Calculated properties

| crystal | symmetry | case | theory | remark | result |
|---|---|---|---|---|---|
| Ca₂RhZn₃ | R3̄m, #166 | neutral rhodium-on-calcium antisite defect, 24-atom cell | LDA | - | DOS near EF (about ±0.4 eV) 0.513 states/eV per atom |
| Sr₂RhGa₆ | - | (101̄0)-oriented film, about 10 Å thick (on the ordered crystal's own axes), with In for the outermost Ga | GGA-PBEsol | - | work function 2.96 eV |
| YScRhPt(110) slab | P4mm, #99 | 9.4 Å film | LDA | doubtful | DOS near EF (about ±0.2 eV) 0.573 states/eV per atom |
| BaIr₄Ge₆ | I4̄2m, #121 | - | r2SCAN+rVV10+SOC | - | average volume per atom 18.4 Å3/atom |